Calculated properties

When HfTa3C2 [C2/m, monoclinic] is calculated with DFT (r2SCAN), the average Hf-site bond length (3 nearest neighbors) is 2.244 Å.
We ran DFT (r2SCAN) on HfNbGaC [Pm] and found that its average Hf-site bond length (3 nearest neighbors) is 2.255 Å.